When Ca3Bi3As2PSe3 in Cm is calculated with MACE-MPA-0 (machine-learned potential), the G_VRH is 29.00 GPa, the VRH-averaged elastic modulus E is 72.56 GPa, the maximum zone-centre vibrational frequency of the computational cell is 211.7 cm⁻¹, the Poisson's ratio (Hill) is 0.251, the longitudinal wave speed cL in a polycrystal is 3.846 km/s and the speed of sound (shear waves, polycrystal) is 2.218 km/s.

We ran PET-MAD-S 1.6 (machine-learned potential) on AgAuSn2Sb2 in Pca21 and found that its G_VRH is 14.10 GPa, its VRH-averaged elastic modulus E is 39.57 GPa, its maximum zone-centre vibrational frequency of the computational cell is 172.5 cm⁻¹, its Poisson's ratio (Hill) is 0.404, its longitudinal wave speed cL in a polycrystal is 3.211 km/s and its speed of sound (shear waves, polycrystal) is 1.291 km/s.

When Ge3Si2C in I-4m2 is calculated with MACE-MPA-0 (machine-learned potential), the G_VRH is 39.47 GPa, the VRH-averaged elastic modulus E is 104.5 GPa, the single-crystal elastic constant C11 is 137.2 GPa, the single-crystal elastic constant C12 is 55.71 GPa, the single-crystal elastic constant C13 is 91.98 GPa and the single-crystal elastic constant C33 is 162.8 GPa.

We ran PET-OMat-S (machine-learned potential) on Ti3Pd2PtGe2Si in Amm2 and found that its G_VRH is 64.05 GPa, its VRH-averaged elastic modulus E is 169.2 GPa, its maximum zone-centre vibrational frequency of the computational cell is 351.2 cm⁻¹, its mixing energy relative to Ti3Pd3Ge2Si and Ti3Pt3Ge2Si in the P-62m structure is -4.332 meV/atom, its Poisson's ratio (Hill) is 0.321 and its longitudinal wave speed cL in a polycrystal is 5.312 km/s.

When Mo8Rh4Al3Ni in I4/mmm is calculated with PET-OMat-S (machine-learned potential), the G_VRH is 89.78 GPa, the VRH-averaged elastic modulus E is 236.3 GPa, the maximum zone-centre vibrational frequency of the computational cell is 376.1 cm⁻¹, the mixing energy relative to Mo2RhAl and Mo2RhNi in the P4/mmm structure is -5.108 meV/atom, the Poisson's ratio (Hill) is 0.316 and the longitudinal wave speed cL in a polycrystal is 6.000 km/s.

We ran MACE-MPA-0 (machine-learned potential) on MgHfCuZn in F-43m and found that its G_VRH is 56.65 GPa, its VRH-averaged elastic modulus E is 142.0 GPa, its single-crystal elastic constant C11 is 148.1 GPa, its single-crystal elastic constant C12 is 70.09 GPa, its single-crystal elastic constant C44 is 72.72 GPa and its Poisson's ratio (Hill) is 0.254.

When MgY3Ir3Zn2 in Amm2 is calculated with PET-MAD-S 1.6 (machine-learned potential), the G_VRH is 39.07 GPa, the VRH-averaged elastic modulus E is 104.2 GPa, the Poisson's ratio (Hill) is 0.334, the longitudinal wave speed cL in a polycrystal is 4.059 km/s, the speed of sound (shear waves, polycrystal) is 2.027 km/s and the Debye temperature from elastic constants is 252.1 K.

We ran PET-OMat-S (machine-learned potential) on Ag2CuTaTe4 in P-42m and found that its G_VRH is 10.14 GPa, its VRH-averaged elastic modulus E is 26.11 GPa, its single-crystal elastic constant C11 is 37.15 GPa, its single-crystal elastic constant C12 is 12.23 GPa, its single-crystal elastic constant C13 is 12.24 GPa and its single-crystal elastic constant C33 is 36.84 GPa.

We ran MACE-MPA-0 (machine-learned potential) on CaNb3O8 in Cm and found that its G_VRH is 28.85 GPa, its VRH-averaged elastic modulus E is 80.32 GPa, its Poisson's ratio (Hill) is 0.392, its longitudinal wave speed cL in a polycrystal is 6.274 km/s, its speed of sound (shear waves, polycrystal) is 2.643 km/s and its Debye temperature from elastic constants is 361.0 K.

When Au4Ag in C2/m is calculated with EAM (force field) (remark: doubtful), the G_VRH is 30.70 GPa, the VRH-averaged elastic modulus E is 86.47 GPa, the single-crystal elastic constant C11 is 189.8 GPa, the single-crystal elastic constant C12 is 134.6 GPa, the single-crystal elastic constant C13 is 146.6 GPa and the single-crystal elastic constant C33 is 178.7 GPa.

We ran MACE-MPA-0 (machine-learned potential) on LaScTiIr2 in I-4m2 and found that its G_VRH is 22.09 GPa, its VRH-averaged elastic modulus E is 62.15 GPa, its single-crystal elastic constant C11 is 142.8 GPa, its single-crystal elastic constant C12 is 88.45 GPa, its single-crystal elastic constant C13 is 97.25 GPa and its single-crystal elastic constant C33 is 146.3 GPa.

We ran HSE06 on CaEuFe4Si4 in Cmmm (remark: doubtful) and found that its G_VRH is 61.11 GPa, its VRH-averaged elastic modulus E is 147.2 GPa, its maximum zone-centre vibrational frequency of the computational cell is 424.0 cm⁻¹, its Poisson's ratio (Hill) is 0.204, its longitudinal wave speed cL in a polycrystal is 5.668 km/s and its speed of sound (shear waves, polycrystal) is 3.455 km/s.

When Ag3Cu2 in P4/nmm is calculated with MACE-MPA-0 (machine-learned potential), the G_VRH is 27.87 GPa, the VRH-averaged elastic modulus E is 76.01 GPa, the single-crystal elastic constant C11 is 122.4 GPa, the single-crystal elastic constant C12 is 66.37 GPa, the single-crystal elastic constant C13 is 88.41 GPa and the single-crystal elastic constant C33 is 105.4 GPa.

When YScSn in P4/nmm is calculated with SevenNet-0 (machine-learned potential), the G_VRH is 15.71 GPa, the VRH-averaged elastic modulus E is 43.77 GPa, the single-crystal elastic constant C11 is 76.76 GPa, the single-crystal elastic constant C12 is 60.08 GPa, the single-crystal elastic constant C13 is 57.56 GPa and the single-crystal elastic constant C33 is 120.7 GPa.

When NbNi2Al5 in I4/mmm is calculated with MACE-MPA-0 (machine-learned potential), the G_VRH is 92.94 GPa, the VRH-averaged elastic modulus E is 231.0 GPa, the single-crystal elastic constant C11 is 244.6 GPa, the single-crystal elastic constant C12 is 78.32 GPa, the single-crystal elastic constant C13 is 107.8 GPa and the single-crystal elastic constant C33 is 279.6 GPa.

We ran PET-OMat-S (machine-learned potential) on CoSi in R-3m and found that its G_VRH is 37.05 GPa, its VRH-averaged elastic modulus E is 104.7 GPa, its single-crystal elastic constant C11 is 214.2 GPa, its single-crystal elastic constant C12 is 193.8 GPa, its single-crystal elastic constant C44 is 81.03 GPa and its Poisson's ratio (Hill) is 0.413.

When Ag5Cu2Au in Pmm2 is calculated with MACE-MPA-0 (machine-learned potential), the G_VRH is 28.28 GPa, the VRH-averaged elastic modulus E is 77.12 GPa, the maximum zone-centre vibrational frequency of the computational cell is 179.1 cm⁻¹, the mixing energy relative to Ag5Cu3 and Ag5Au3 in the Pmm2 structure is -12.19 meV/atom, the Poisson's ratio (Hill) is 0.364 and the longitudinal wave speed cL in a polycrystal is 3.488 km/s.

When Cs2PdH4 in I4/mmm is calculated with SevenNet-l3i5 (machine-learned potential), the G_VRH is 4.05 GPa, the VRH-averaged elastic modulus E is 10.70 GPa, the single-crystal elastic constant C11 is 14.43 GPa, the single-crystal elastic constant C12 is 7.86 GPa, the single-crystal elastic constant C13 is 6.16 GPa and the single-crystal elastic constant C33 is 21.49 GPa.

When BaAuIn2Si in I4mm is calculated with PET-MAD-S 1.6 (machine-learned potential), the G_VRH is 30.11 GPa, the VRH-averaged elastic modulus E is 77.06 GPa, the single-crystal elastic constant C11 is 88.95 GPa, the single-crystal elastic constant C12 is 37.29 GPa, the single-crystal elastic constant C13 is 45.30 GPa and the single-crystal elastic constant C33 is 91.66 GPa.

When Ag3Au3In2 in C2 is calculated with MACE-MPA-0 (machine-learned potential), the G_VRH is 17.31 GPa, the VRH-averaged elastic modulus E is 48.75 GPa, the maximum zone-centre vibrational frequency of the computational cell is 138.5 cm⁻¹, the mixing energy relative to Ag3In and Au3In in the I4/mmm structure is -33.62 meV/atom, the Poisson's ratio (Hill) is 0.408 and the longitudinal wave speed cL in a polycrystal is 2.978 km/s.

When Cs2Ge3Te5 in C2/m is calculated with PET-OMat-S+D3(BJ) (machine-learned potential), the G_VRH is 6.75 GPa, the VRH-averaged elastic modulus E is 18.09 GPa, the Poisson's ratio (Hill) is 0.341, the longitudinal wave speed cL in a polycrystal is 2.370 km/s, the speed of sound (shear waves, polycrystal) is 1.165 km/s and the Debye temperature from elastic constants is 116.4 K.

When Ta7Ni6 in R-3m is calculated with MACE-MPA-0 (machine-learned potential), the G_VRH is 80.42 GPa, the VRH-averaged elastic modulus E is 214.6 GPa, the single-crystal elastic constant C11 is 335.2 GPa, the single-crystal elastic constant C12 is 161.3 GPa, the single-crystal elastic constant C13 is 151.8 GPa and the single-crystal elastic constant C33 is 345.8 GPa.

We ran MACE-MPA-0 (machine-learned potential) on BaZnSe2 in P42/m and found that its G_VRH is 11.32 GPa, its VRH-averaged elastic modulus E is 29.38 GPa, its single-crystal elastic constant C11 is 38.01 GPa, its single-crystal elastic constant C12 is 13.19 GPa, its single-crystal elastic constant C13 is 18.69 GPa and its single-crystal elastic constant C33 is 42.15 GPa.

We ran PET-OMat-S (machine-learned potential) on Sc9Bi3CN2 in P-3m1 and found that its G_VRH is 47.09 GPa, its VRH-averaged elastic modulus E is 120.8 GPa, its maximum zone-centre vibrational frequency of the computational cell is 472.1 cm⁻¹, its mixing energy relative to Sc3BiN and Sc3BiC in the Pm-3m structure is -3.378 meV/atom, its Poisson's ratio (Hill) is 0.283 and its longitudinal wave speed cL in a polycrystal is 4.937 km/s.